Task: estimate the r2SCAN+rVV10 result for CsNi4Ge3 (space group P4/mmm, tetragonal).
Answer: magnetic moment per atom 0.00 Bohr magnetons per atom

Q: What does DFT (r2SCAN) give for K3Y3AgMgGaSe3S6 (space group P1, triclinic)?
A: The magnetic moment per atom is 0.00 Bohr magnetons per atom.